{"compound": "tetragonal Ca5InGa4", "space_group": "P4/mmm", "method": "r2SCAN", "mean Bader charge (Ca) [e]": 1.30, "mean Bader charge (In) [e]": -1.22, "mean Bader charge (Ga) [e]": -1.32}
{"compound": "rhombohedral SrMg2Zn2In2", "space_group": "R-3m", "method": "r2SCAN", "states at the Fermi level per eV per atom of its element (Sr 4d)": 0.56, "states at the Fermi level per eV per atom of its element (Zn 3d)": 0.007, "states at the Fermi level per eV per atom of its element (In 5s)": 0.013, "states at the Fermi level per eV per atom of its element (In 5p)": 0.32}
{"compound": "tetragonal CrNi8", "space_group": "I4/mmm", "method": "r2SCAN", "nearest neighbours (Ni–Ni) [Å]": 2.46, "nearest neighbours (Cr–Ni) [Å]": 2.48}
{"compound": "tetragonal Mg10AuBi4", "space_group": "I4/m", "method": "r2SCAN+rVV10", "states at the Fermi level per eV per atom of its element (Au 5d)": 0.056, "states at the Fermi level per eV per atom of its element (Bi 6s)": 0.032, "states at the Fermi level per eV per atom of its element (Bi 6p)": 0.053}